K3BrCl2F6 (C2/m)
functional: PET-MAD-S 1.6 (machine-learned potential)
G<sub>Hill</sub>: 4.54 GPa
Hill Young's modulus E<sub>H</sub>: 12.54 GPa
frequency of the highest optical mode at Γ in the computed cell: 476.1 cm^-1
excess enthalpy over a mechanical mixture of C2/m KClF<sub>2</sub> and C2/m KBrF<sub>2</sub>: 1.984 meV per atom
Poisson's ratio ν<sub>H</sub> in the Hill approximation: 0.380
longitudinal sound velocity v<sub>l</sub> (polycrystalline): 3.126 km s⁻¹

MgYNO (#26)
functional: GGA-PBEsol
G<sub>Hill</sub>: 42.26 GPa
Hill Young's modulus E<sub>H</sub>: 113.2 GPa
Poisson's ratio ν<sub>H</sub> in the Hill approximation: 0.339
longitudinal sound velocity v<sub>l</sub> (polycrystalline): 6.439 km s⁻¹
transverse elastic wave velocity in the polycrystal: 3.178 km s⁻¹

LaRhAl<sub>4</sub>Si<sub>2</sub> (#123)
functional: PET-OMat-S (machine-learned potential)
G<sub>Hill</sub>: 48.08 GPa
Hill Young's modulus E<sub>H</sub>: 123.5 GPa
C11: 152.4 GPa
C12: 52.07 GPa
C13: 78.46 GPa
C33: 137.3 GPa

BeSnSb<sub>2</sub> (#122)
functional: r²SCAN
G<sub>Hill</sub>: 34.43 GPa
Hill Young's modulus E<sub>H</sub>: 84.59 GPa
C11: 85.63 GPa
C12: 37.18 GPa
C13: 34.20 GPa

HfNbC (#31)
functional: PET-OMat-S (machine-learned potential)
remark: doubtful: the cell is unstable against strain in DFT
G<sub>Hill</sub>: 115.0 GPa
Hill Young's modulus E<sub>H</sub>: 291.5 GPa
Poisson's ratio ν<sub>H</sub> in the Hill approximation: 0.268
longitudinal sound velocity v<sub>l</sub> (polycrystalline): 5.959 km s⁻¹
transverse elastic wave velocity in the polycrystal: 3.357 km s⁻¹
elastic Debye temperature θ<sub>D</sub>: 447.1 K

RbKTl2Cl4 (P2/m)
functional: PET-MAD-S 1.6 (machine-learned potential)
G<sub>Hill</sub>: 7.92 GPa
Hill Young's modulus E<sub>H</sub>: 20.80 GPa
Poisson's ratio ν<sub>H</sub> in the Hill approximation: 0.313
longitudinal sound velocity v<sub>l</sub> (polycrystalline): 2.640 km s⁻¹
transverse elastic wave velocity in the polycrystal: 1.377 km s⁻¹
elastic Debye temperature θ<sub>D</sub>: 142.2 K

Sr<sub>2</sub>AlAu (#38)
functional: PET-OMat-S (machine-learned potential)
G<sub>Hill</sub>: 9.76 GPa
Hill Young's modulus E<sub>H</sub>: 26.55 GPa
Poisson's ratio ν<sub>H</sub> in the Hill approximation: 0.361
longitudinal sound velocity v<sub>l</sub> (polycrystalline): 2.939 km s⁻¹
transverse elastic wave velocity in the polycrystal: 1.372 km s⁻¹
elastic Debye temperature θ<sub>D</sub>: 144.9 K

HfPbO<sub>4</sub> (#65)
functional: GGA-PBEsol
G<sub>Hill</sub>: 73.84 GPa
Hill Young's modulus E<sub>H</sub>: 194.4 GPa
Poisson's ratio ν<sub>H</sub> in the Hill approximation: 0.316
longitudinal sound velocity v<sub>l</sub> (polycrystalline): 5.406 km s⁻¹
transverse elastic wave velocity in the polycrystal: 2.802 km s⁻¹

CdSn<sub>4</sub>S<sub>5</sub> (#166)
functional: MACE-MPA-0 (machine-learned potential)
G<sub>Hill</sub>: 18.36 GPa
Hill Young's modulus E<sub>H</sub>: 50.09 GPa
C11: 79.84 GPa
C12: 49.02 GPa
C13: 52.72 GPa
C33: 84.67 GPa

Sr2ScTaO6 (P4/mmm)
functional: MACE-MPA-0 (machine-learned potential)
G<sub>Hill</sub>: 94.71 GPa
Hill Young's modulus E<sub>H</sub>: 234.8 GPa
C11: 268.7 GPa
C12: 98.03 GPa
C13: 77.98 GPa
C33: 307.5 GPa

ordered K<sub>0.5</sub>Na<sub>0.5</sub>CuSe (#164)
functional: PET-OMat-S (machine-learned potential)
G<sub>Hill</sub>: 19.89 GPa
Hill Young's modulus E<sub>H</sub>: 50.79 GPa
C11: 104.0 GPa
C12: 45.52 GPa
C13: 15.57 GPa
C33: 37.47 GPa

Cs<sub>2</sub>IF (#123)
functional: GGA-PBEsol
G<sub>Hill</sub>: 5.77 GPa
Hill Young's modulus E<sub>H</sub>: 14.94 GPa
frequency of the highest optical mode at Γ in the computed cell: 105.5 cm^-1
Poisson's ratio ν<sub>H</sub> in the Hill approximation: 0.294
longitudinal sound velocity v<sub>l</sub> (polycrystalline): 2.305 km s⁻¹
transverse elastic wave velocity in the polycrystal: 1.245 km s⁻¹